r²SCAN+rVV10 gives the reaction H2O → OH* + H* (dissociative adsorption) on Ru(0001), with a quarter layer of O in hcp hollows (2×2) (1.01 nm² cell) (remark: this method missed its lab check on barriers) an activation barrier (from the adsorbed state) of 0.78 eV, a transition-state energy (relative to the separated reactants) of -0.23 eV and a reverse barrier of 0.01 eV.
r²SCAN on r²SCAN+rVV10 geometries gives a C atom (in C2F3O2; bonded to 3 F and C) of reacted CF3COOH (split into C2F3O2 (on Mo) and H (on Mo)) on Mo(110), with half a layer of O in threefold hollows (2×1) (coverage 0.89 per nm²) (remark: other products may be lower) a Bader charge of C (ground state) of 1.92 e, a Bader charge of C (with the core hole, counting its charge) of 0.88 e and an adsorbate's gain of Bader electrons with the core hole (which overstates the charge transfer) of 0.57.
HSE06 ΔSCF on r²SCAN+rVV10 geometries predicts that a surface O atom (bonded to Si, and to Zr of the adsorbate; 0.4 Å below the adsorbate-free surface's top heavy atom) beside the adsorbed product of the step O-Zr(C5H5)(NMe2)2* + H2O → O-Zr(C5H5)(NMe2)(OH)* + HNMe2 (earlier: ZrCp(NMe2)3 binds at O-H and loses NMe2 as HNMe2) on α-cristobalite SiO2(101) with 4.9 single silanols per nm² (coverage 0.61 per nm²) (remark: its lab check passed, but had no case like this; the product may have lower forms) has a core-level O 1s binding energy (from the vacuum level of the adsorbate-free surface, calibrated to one measured line) of 536.45 eV and a core-level O 1s binding-energy shift (relative to the substrate's own line) of -1.50 eV.
CCSD(T)//ωB97X-D3(BJ) predicts that the gas-phase DEA pathway from TiF3(OH) to the fragment anion OH⁻ and its neutral counterpart TiF3 (remark: not checked against measurements) has a thermochemical threshold energy at 0 K of 2.88 eV.
ωB97M-V//ωB97X-D3(BJ) predicts that the gas-phase dissociative ionization e⁻ + MoMe(CO)2 → Mo(CO)2 + CH3⁺ + 2 e⁻ (remark: not checked against measurements; a ground state's spin is unsure) has a thermochemical threshold energy at 0 K of 12.32 eV.
DD-PBE0 predicts that the nitrogen-on-oxygen substitutional defect in InGaZnO4 (amorphous, low density, 5.53 g/cm³) (O site originally coordinated by Zn (1.98 Å) and three In (2.15, 2.40 and 2.40 Å)) (remark: a learned potential made the glass; not checked against measurements, and a related check on crystals missed; one site in one model) has a reaction energy of filling the O vacancy (negative if favourable) (from ½N2, charge 0 when empty and -1 when filled, Fermi level at the conduction band minimum) of 1.01 eV and a reaction energy of filling the O vacancy (negative if favourable) (from ½N2, charge +2 when empty and -1 when filled, Fermi level at the conduction band minimum) of 0.18 eV.
r²SCAN-D4//ωB97X-D3(BJ) predicts that the gas-phase reaction Al(CH3CH(CH3)O)(CH3)2 + Si(O)(OSiH3)3 → Al(CH3CH(CH3)O)(CH2)(CH3) + Si(OH)(OSiH3)3 (second reactant: a molecular model of a non-bridging oxygen, which is an Si-O radical; surface modeled: silica) (remark: not checked against measurements; the pair has a much lower bound form, so the molecule may stay on the site instead) has a reaction enthalpy at 298 K of -93.4 kJ/mol.
ωB97M-V//PBE0-D3(BJ) predicts that the gas-phase reaction PbH2 → Pb + H2 (remark: not checked against measurements; the products need a change of spin) has an activation enthalpy at 298 K (one step) of 93.4 kJ/mol, a Gibbs energy of activation at 298 K and 1 bar (one step) of 95 kJ/mol, a Gibbs energy of activation at 500 K and 1 bar (one step) of 96 kJ/mol and a Gibbs energy of activation at 700 K and 1 bar (one step) of 97 kJ/mol.